DFT-PBEsol predicts that orthorhombic Li2O3Rb [Imm2] has an ε_∞ (isotropic average) of 2.649 and a static refractive index n(0) averaged over directions of 1.627. DFT-PBEsol predicts that monoclinic Ag2Ba2S5Sc2Se [Cm] (remark: doubtful) has an ε_∞ (isotropic average) of 8.278 and a static refractive index n(0) averaged over directions of 2.877. DFT-r2SCAN predicts that orthorhombic AgCsMgSe2 [Cmme] has an ε_∞ (isotropic average) of 4.441 and a static refractive index n(0) averaged over directions of 2.107. DFT-PBEsol gives rhombohedral Al5As4In2P3 [R3m] (-4.5% uniaxial strain along [0001]) (remark: doubtful) an ε_∞ (isotropic average) of 9.736 and a static refractive index n(0) averaged over directions of 3.120. DFT-PBEsol predicts that triclinic Ag2O6PTa [P-1] has an ε_∞ (isotropic average) of 4.270 and a static refractive index n(0) averaged over directions of 2.066. r2SCAN+D3(BJ) predicts that tetragonal Al2SeSi [I-42d] has an ε_∞ (isotropic average) of 8.928 and a static refractive index n(0) averaged over directions of 2.988. DFT-PBEsol predicts that rhombohedral O6Ta3Zr [R-3] (remark: doubtful) has an ε_∞ (isotropic average) of 7.218 and a static refractive index n(0) averaged over directions of 2.687. r2SCAN+D3(BJ)-ATM gives tetragonal Ca4GeO8Sr2 [I4/mmm] an ε_∞ (isotropic average) of 3.393, a static refractive index n(0) averaged over directions of 1.842 and a birefringence Δn (n_e − n_o) of 0.007. r2SCAN+D3(BJ) gives YSeF [P-6m2] an ε_∞ (isotropic average) of 5.945 and a static refractive index n(0) averaged over directions of 2.438. r2SCAN+D3(BJ)-ATM gives monoclinic Bi2FO4Sc [C2/m] (on the lattice of Bi2TlO4F) an ε_∞ (isotropic average) of 5.450 and a static refractive index n(0) averaged over directions of 2.334. DFT (LDA) gives hexagonal LuNaO2 [P63/mmc] an ε_∞ (isotropic average) of 3.740, a static refractive index n(0) averaged over directions of 1.934 and a birefringence Δn (n_e − n_o) of -0.259. r2SCAN+D3(BJ)-ATM gives tetragonal NbS4Y [I41/a] (remark: doubtful) an ε_∞ (isotropic average) of 8.457 and a static refractive index n(0) averaged over directions of 2.908. DFT-PBEsol gives monoclinic Ca4Mg4SSeTe6 [Pm] an ε_∞ (isotropic average) of 5.380 and a static refractive index n(0) averaged over directions of 2.320. DFT-r2SCAN predicts that Cs2Mg3SiAs4 [C222] has an ε_∞ (isotropic average) of 6.276 and a static refractive index n(0) averaged over directions of 2.505. AM05 gives monoclinic Bi2Ge2O7 [C2/m] (at 12 GPa) an ε_∞ (isotropic average) of 5.189 and a static refractive index n(0) averaged over directions of 2.278. DFT-r2SCAN predicts that trigonal AsCdCl6Tl [P312] (on the lattice of TlCdSbCl6) has an ε_∞ (isotropic average) of 3.516, a static refractive index n(0) averaged over directions of 1.875 and a birefringence Δn (n_e − n_o) of -0.106. DFT-r2SCAN gives monoclinic Ba4GeS4Se4Si [Pm] an ε_∞ (isotropic average) of 4.815 and a static refractive index n(0) averaged over directions of 2.194. DFT-r2SCAN predicts that LaInSe3 [Pnma] (remark: doubtful) has an ε_∞ (isotropic average) of 9.135 and a static refractive index n(0) averaged over directions of 3.022. DFT-PBEsol predicts that Al3P2As [P-4m2] (remark: doubtful) has an ε_∞ (isotropic average) of 8.739, an average lattice thermal conductivity at 300 K of 35.62 W/(m·K), a basal-plane (⊥ c) lattice thermal conductivity at T = 300 K of 41.93 W/(m·K), a lattice thermal conductivity κ_L along c at 300 K of 22.99 W/(m·K), an isotropic average of the lattice thermal conductivity tensor at 300 K in the absence of isotopic disorder of 35.62 W/(m·K) and a static refractive index n(0) averaged over directions of 2.956. DFT-r2SCAN gives MgHfSiO5 [Cc] (on the lattice of MgTiSiO5) an ε_∞ (isotropic average) of 3.241 and a static refractive index n(0) averaged over directions of 1.800. DFT (LDA) gives trigonal Br2ClK3 [P-3m1] an ε_∞ (isotropic average) of 2.555, a static refractive index n(0) averaged over directions of 1.598 and a birefringence Δn (n_e − n_o) of -0.002. DFT-r2SCAN predicts that monoclinic NNbO [C2/m] has an ε_∞ (isotropic average) of 7.980 and a static refractive index n(0) averaged over directions of 2.825. r2SCAN+D3(BJ)-ATM gives cubic At4Cs3Fr [Im-3m] an ε_∞ (isotropic average) of 3.484, a static refractive index n(0) averaged over directions of 1.867 and a birefringence Δn (n_e − n_o) of 0.000. AK13 predicts that K2NiF4-type F4MgRb2 has an ε_∞ (isotropic average) of 1.927, a static refractive index n(0) averaged over directions of 1.388 and a birefringence Δn (n_e − n_o) of -0.004.